DFT results

- bare (0001) face of ruthenium, reaction Hf(NMe2)4 → C8H23HfN4* + H* (by C-H scission; Hf(NMe2)4 = tetrakis(dimethylamido)hafnium) at a full inhibitor layer of benzenethiol (bound by PhSH → C6H5* + S* + ½ H2; 1.9 per nm²), 1.57 nm² cell, gas at 10 Pa: transition-state theory on rev-vdW-DF2//r2SCAN+rVV10 (remark: not checked against measurements; the inhibitors move aside, over an unknown barrier; with estimated vibrations) activation energy for reaction out of the adsorbed state from the Arrhenius equation at 250 °C 1.12 eV, log10 of the forward rate constant from the adsorbed state (s⁻¹) at 250 °C -2.2, log10 k_r (reverse reaction, k_r in s⁻¹) at 250 °C 5.3, log10 of the reactive uptake coefficient at 250 °C -15.2
- gaseous Nb4F20 in the saturated vapor over solid Nb4F20, molecular crystal, space group C2/m, 1 formula unit per primitive cell: r2SCAN+rVV10//rev-vdW-DF2 (remark: the same calculation in rev-vdW-DF2 missed its lab check on differences between like compounds; melting and decomposition are ignored) mole fraction at the temperature giving a vapor pressure of 1 Torr 0.14
- near-interface Si dangling bond with three C back-bonds at SiO2 on both polar faces of 4H-SiC, in model 2, 0.8 Å into the 4H-SiC from interface 1, the Si face, (0001), of 4H-SiC against SiO2: HSE06 (remark: one site in one model) net spin magnetic moment in charge state +1 0.00 μB, d(Si–C), shortest bond of the Si atom, q = +1 1.809 Å, q_IAO(Si), charge state +1 1.21 e
- transition state in the aqueous cleavage of the Ge-H bond of GeH(GeH3)2-H (a cluster model of germanium) by water, 2 further explicit waters, in pure water, direct path with no adduct; at this point: Ge-O forms, Ge-H breaks and H transfer: ωB97M-V/SMD//B3LYP-D4 Wiberg bond index (WBI) for the Ge-H bond to the departing group 0.76, IAO charge on the central Ge atom 0.25 e, IAO charge on the leaving H -0.21 e, Ge-O Wiberg bond order (forming bond) 0.16
- amorphous In-Ga-O with In:Ga = 1:2, O atom (bonded to 3 Ga at 1.88 to 1.92 Å), defect-free, quenched sample 2: r2SCAN (remark: such values missed their lab check; a learned potential made the glass) ¹⁷O C_Q 6.11 MHz, EFG asymmetry parameter η 0.22
- rutile GeO2 (space group P42/mnm), (N_O–N_O) defect complex, charge +2: r2SCAN Bader charge of one Ge atom 1.9 Å from the defect center 2.47 e, Bader charge of one O atom 2.3 Å from the defect center -1.24 e, Bader charge of one Ge atom 2.4 Å from the defect center 2.49 e, Bader charge of one O atom 2.4 Å from the defect center -1.28 e, Bader charge of one O atom 2.5 Å from the defect center -1.25 e, Bader charge of one Ge atom 2.6 Å from the defect center 2.53 e
- Si-I, vanadium interstitial, charge +2, spin 3/2, about Td symmetry, nucleus: Si with 4 Si at 2.34 to 2.42 Å and 1 V at 2.48 Å, 2.48 Å from the atom with the most spin, mean of 4 alike: HSE06 spin-up minus spin-down electron count in the atom's Voronoi cell 0.016 electrons, spin-up minus spin-down s occupation in the atom's PAW sphere -0.006 electrons, p-orbital spin population in the atom's PAW sphere -0.017 electrons, integrated d spin density inside the atomic PAW sphere 0.011 electrons
- wurtzite GaN with Zn on 33.3% of the cation sites and Nb on 16.7% of the cation sites, stress-free, one quasi-random Ga24Zn16Nb8N48 cell: HSE06 (remark: not checked against measurements) stiffened longitudinal acoustic velocity along c 6.60 km s⁻¹